m-zirconia, niobium–fluorine defect pair (Nb_{Zr}–Fᵢ), charge +1, spin 1/2, about C1 symmetry, nucleus: Zr with 7 O at 2.05 to 2.28 Å, 4.27 Å from the atom with the most spin by HSE06 (remark: a lower, rearranged state exists; the isotropic part is numerically unsure by about 3 MHz; the isotropic part lacks core polarization) → principal ⁹¹Zr hyperfine value (smallest in size) -6.04 MHz, principal ⁹¹Zr hyperfine value (middle in size) -6.10 MHz, principal ⁹¹Zr hyperfine value (largest in size) -13.7 MHz